HSE06 hybrid DFT run on interstitial H near the interface of SiO2 on Si0.75Ge0.25(001) strained to Si, 5.6 Å inside a-SiO2 from interface 1, coordinated by 1 O (q = +1) or 1 Si (q = -1) (remark: one site in one model) finished: total spin magnetic moment (q = 0) = 1 Bohr magnetons, intrinsic atomic orbital charge, H atom, q = 0 = 0.01 e, largest Hirshfeld atomic magnetic moment, on H, in charge state 0 = 0.75 Bohr magnetons